First-principles data

With r2SCAN+rVV10, we obtain for monoclinic Bi2AsS2 (space group C2/m, #12) a highest lattice vibrational frequency of 325 cm-1, a highest LO phonon frequency at Γ of 301 cm-1, a centroid of the phonon DOS of 146 cm-1, a Debye characteristic temperature from the first moment of the phonon spectrum of 280 K, a width of the widest forbidden frequency range between phonon bands of 25 cm-1 and a phonon zero-point energy EZP of 27.2 meV atom⁻¹.
Calculations on rhombohedral NbTaLi2O6 (space group R3, #146) with r2SCAN yield a highest lattice vibrational frequency of 902 cm-1, a centroid of the phonon DOS of 374 cm-1, a Debye characteristic temperature from the first moment of the phonon spectrum of 718 K, a width of the widest forbidden frequency range between phonon bands of 162 cm-1, a phonon zero-point energy EZP of 69.6 meV atom⁻¹ and a specific heat at constant volume at 298 K of 0.490 kJ/(kg K).
Calculations on tetragonal ScB4 (space group P4/mbm, #127) with r2SCAN yield a highest lattice vibrational frequency of 1371 cm-1, a centroid of the phonon DOS of 582 cm-1, a Debye characteristic temperature from the first moment of the phonon spectrum of 1116 K, a width of the widest forbidden frequency range between phonon bands of 155 cm-1, a phonon zero-point energy EZP of 108.2 meV atom⁻¹ and a specific heat at constant volume at 298 K of 0.803 kJ/(kg K).
Calculations on tetragonal potassium hexaiodoplatinate (K2PtI6) (space group P4/mnc, #128) with r2SCAN+rVV10 (remark: has imaginary modes) yield a highest lattice vibrational frequency of 181 cm-1 and a highest LO phonon frequency at Γ of 181 cm-1.
Calculations on CuFeS2 (space group I-42d) with r2SCAN yield a highest lattice vibrational frequency of 380 cm-1, a highest LO phonon frequency at Γ of 380 cm-1, a centroid of the phonon DOS of 214 cm-1, a Debye characteristic temperature from the first moment of the phonon spectrum of 410 K, a width of the widest forbidden frequency range between phonon bands of 64 cm-1 and a phonon zero-point energy EZP of 39.7 meV atom⁻¹. As measured, CuFeS2 (I-42d) has a Debye temperature of 294 K (chalcopyrite).
Calculations on NiAs-type CoSb (space group P63/mmc) with r2SCAN yield a highest lattice vibrational frequency of 271 cm-1, a centroid of the phonon DOS of 163 cm-1, a Debye characteristic temperature from the first moment of the phonon spectrum of 313 K, a width of the widest forbidden frequency range between phonon bands of 0 cm-1, a phonon zero-point energy EZP of 30.3 meV atom⁻¹ and a specific heat at constant volume at 298 K of 0.261 kJ/(kg K).
Calculations on cubic Al16Rh7Sc6 (space group Fm-3m, #225) with r2SCAN yield a highest lattice vibrational frequency of 398 cm-1, a centroid of the phonon DOS of 229 cm-1, a Debye characteristic temperature from the first moment of the phonon spectrum of 440 K, a width of the widest forbidden frequency range between phonon bands of 6 cm-1, a phonon zero-point energy EZP of 42.7 meV atom⁻¹ and a specific heat at constant volume at 298 K of 0.454 kJ/(kg K).
With r2SCAN+rVV10, we obtain for triclinic titanium(IV) iodate (Ti(IO3)4) (space group P-1, #2) a highest lattice vibrational frequency of 882 cm-1, a highest LO phonon frequency at Γ of 869 cm-1, a centroid of the phonon DOS of 353 cm-1, a Debye characteristic temperature from the first moment of the phonon spectrum of 677 K, a width of the widest forbidden frequency range between phonon bands of 59 cm-1 and a phonon zero-point energy EZP of 65.7 meV atom⁻¹.
Calculations on rhombohedral CoMgF6 (space group R-3, #148) with r2SCAN+U yield a highest lattice vibrational frequency of 711 cm-1, a highest LO phonon frequency at Γ of 711 cm-1, a centroid of the phonon DOS of 341 cm-1, a Debye characteristic temperature from the first moment of the phonon spectrum of 654 K, a width of the widest forbidden frequency range between phonon bands of 48 cm-1 and a phonon zero-point energy EZP of 63.4 meV atom⁻¹.
With r2SCAN, we obtain for monoclinic BaLiBS3 (space group P21/c, #14) a highest lattice vibrational frequency of 882 cm-1, a highest LO phonon frequency at Γ of 882 cm-1, a centroid of the phonon DOS of 279 cm-1, a Debye characteristic temperature from the first moment of the phonon spectrum of 535 K, a width of the widest forbidden frequency range between phonon bands of 332 cm-1 and a phonon zero-point energy EZP of 51.8 meV atom⁻¹.
With r2SCAN+rVV10, we obtain for Cd4BeTe5 (space group I-4) a highest lattice vibrational frequency of 424 cm-1, a highest LO phonon frequency at Γ of 423 cm-1, a centroid of the phonon DOS of 134 cm-1, a Debye characteristic temperature from the first moment of the phonon spectrum of 257 K, a width of the widest forbidden frequency range between phonon bands of 242 cm-1 and a phonon zero-point energy EZP of 24.9 meV atom⁻¹.
Calculations on KEuIrH6 (space group F-43m) with r2SCAN yield a highest lattice vibrational frequency of 2020 cm-1, a centroid of the phonon DOS of 785 cm-1, a Debye characteristic temperature from the first moment of the phonon spectrum of 1506 K, a width of the widest forbidden frequency range between phonon bands of 720 cm-1, a phonon zero-point energy EZP of 146.0 meV atom⁻¹ and a specific heat at constant volume at 298 K of 0.284 kJ/(kg K).